Simulation summary

[mBJ] As2K2Pb [Ibam]: m_e* = 1.47 m_0